First-principles data

formula & symmetry & case & method & remark & workfunction [eV] & experimental value \\
\hline
TiIrGe & Pnma & (010) surface, 3.9 Å film & r2SCAN+rVV10 & - & 4.6 & - \\
SrPt2Ge (10-10) surface & P63/mmc & 7.5 Å film & DFT (PBEsol) & - & 3.7 & - \\
Bi2S2Se & - & neutral Bi vacancy in a sheet, 35-atom cell & DFT (PBEsol) & doubtful & 6.3 & - \\
Nb2CrMn & Fm-3m & (110) surface, 6.5 Å film & DFT-LDA & - & 4.8 & - \\
Hf2ZrN2 (11-20) surface & R3m & 11.2 Å film & vdW-DF-cx & - & 2.9 & - \\
SrAu2Zn2 & I4/mmm & (100) surface, 6.3 Å film & HSE06 hybrid DFT & - & 3.6 & - \\
YPdAuIn & F-43m & (110) surface, 7.2 Å film & HSE06 hybrid DFT & - & 3.8 & - \\
hexagonal cobalt(II) sulfide (10-10) surface & - & 11.4 Å film & MS-PBEl & - & 5.1 & CoS (P63/mmc): work function = 4.21 eV (powder, UPS) \\
CoTeI & Pmmn & 2D form, 2 layers & r2SCAN+rVV10 & - & 5.3 & - \\
ordered Hf0.6Ti0.4S2 & - & Cl atom occupying a S lattice site (site 3 of 5) in a sheet, 1 in 20 & HSE06 hybrid DFT & doubtful & 5.5 & - \\
Ag5Se2S (100) surface & Imm2 & 10.9 Å film & DFT (PBEsol) & doubtful: the cells may differ in a second way, such as a distortion that only some of them made, so their differences needn't come from the stated change & 5.3 & - \\
ScZrRuFe (110) surface & F-43m & 6.7 Å film & DFT (PBEsol) & - & 4.3 & - \\